DFT results

ordered W0.75Mo0.25O3 (space group Pmm2) was studied in DFT (PBE), where its computed largest energy gap near the Fermi level equals 0.391 eV and its computed ε(lowest unoccupied) − ε(highest occupied) equals 0.391 eV.
SnSiGe2 (space group I-42d) was studied in PET-OMAD-S (machine-learned potential), where its heat of formation equals 0.04 eV per atom.
The (11-20) surface of wurtzite InN (space group P63mc) (8.8 Å film) was studied in DFT (PBEsol), where its computed electronic band gap equals 0.39 eV. Experimentally, bulk InN (P63mc) has a band gap of 0.7 eV (300 K, direct).
AsBaFe2P (space group I4mm) was studied in DFT (PBEsol), where its computed electronic band gap equals 0.00 eV.
The (10-10) surface of Rh2Th (space group P6_3/mmc) (8.1 Å thick film) was studied in DFT (PBEsol), where its specific surface energy equals 1.76 J/m2.
N_O (6-fold site) in HfO6Sr2Ti (space group I4/m) (8.33% N-doped) was studied in DFT-LDA, where its cell spin magnetic moment equals 1 Bohr magnetons and its maximum site-projected spin moment equals 0.236 Bohr magnetons.
Within DFT (PBEsol), neutral Ge_Ti in ordered TiSi0.5Ge0.5 (space group P2/m) ((001) biaxial strain ε = +1.5% (indexed on the ordered crystal's axes), 24 atoms per cell, elemental reference states) is found to have an energy of formation of 1.62 eV.
Within DFT (PBE), the (11-20) surface of GaInPSb (space group R3m) (8.6 Å thick film) is found to have an EA of 3.95 eV.
Within AM05, O8SnV3 (space group Immm) is found to have a density of states N(E) averaged over approximately EF ± 0.4 eV of 0.452 states/eV per atom, a near-EF spin polarization of 87.72 %, a maximum site-projected spin moment of 1.094 Bohr magnetons and an energy relative to the composition-weighted average of VO2 and SnO2 in their P42/mnm forms of 62.23 meV/atom.
Within r2SCAN meta-GGA, the (001) surface of B3V2 (space group Cmcm) (10.4 Å thick film) is found to have a WF of 4.76 eV.
A freestanding sheet of MoReSe4 (space group Cm) (2-layer-thick film) was studied in PBE+D3(BJ), where its density of states N(E) averaged over approximately EF ± 0.2 eV equals 0.426 states/eV per atom.
Within DFT (PBE), the (100) surface of ordered Zr0.5Ti0.5N (space group Pmmn) (7.7 Å thick film) is found to have a computed electronic band gap of 0.00 eV.
Within revPBE+D3(BJ), neutral V_Sb (site 2 of 4) in ordered Sb2S0.5Te2.5 (space group P1) (30-atom simulation cell, with respect to the elemental phases) (remark: doubtful: it includes the strain energy of another functional's geometry) is found to have an energy of formation of 1.95 eV.
The (111) surface of Co3Mo (space group Pm-3m) (6.1 Å thick film) was studied in DFT (PBE), where its WF equals 5.02 eV.
Within PBE+U, Al substituting for Zn (site 5 of 5) in HgZn5S3Se3 (space group P3m1) (20% Al) is found to have a computed largest energy gap near the Fermi level of 0.209 eV and a computed ε(lowest unoccupied) − ε(highest occupied) of 0.000 eV.
A freestanding sheet of boron arsenide (space group P6_3/mmc) (2-layer-thick film) was studied in rev-vdW-DF2 (remark: doubtful: the gap is so narrow that the bands may be inverted), where its effective mass of electrons equals 0.05 m0.
Ta5W3 (space group Im-3m) was studied in PET-OMat-S (machine-learned potential), where its heat of formation equals -0.06 eV per atom.
Cu_Ni in Ga2LiNi (space group Fm-3m) (1 in every 8 substituted) was studied in r2SCAN meta-GGA, where its energy of substitution equals 0.73 eV.
The (100) surface of hafnium oxide (space group P4_2/nmc) (7.2 Å thick film) was studied in r2SCAN meta-GGA, where its computed electronic band gap equals 4.34 eV. When HfO2 (phase not stated) is measured, the band gap is 6.0 eV (gate oxide).
KNaNbO6Ta (space group Pmmm) was studied in DFT (PBE), where its maximum zone-centre phonon frequency ω_max of the modelled cell equals 867.8 cm-1.
The (11-20) surface of ordered In0.4Al0.6Sb (space group R3m) (8.9 Å thick film) was studied in r2SCAN+D4 (remark: doubtful: it includes the strain energy of another functional's geometry), where its specific surface energy equals 0.61 J/m2.
S2Se4Sn3 (space group Cm) was studied in PBE+D3(BJ), where its direction-averaged hole mass mh (harmonic mean) equals 1.086 m0.
Within DFT (PBE), the (111) surface of vacancy-ordered double perovskite Cs2PbCl6 (space group Fm-3m) (12.5 Å film) is found to have a specific surface energy of 0.05 J/m2.
Sb_W in MoS3TeW (space group P3m1) (1 in every 4 substituted) was studied in DFT-LDA (remark: doubtful), where its cell spin magnetic moment equals 0.212 Bohr magnetons and its maximum site-projected spin moment equals 0.037 Bohr magnetons.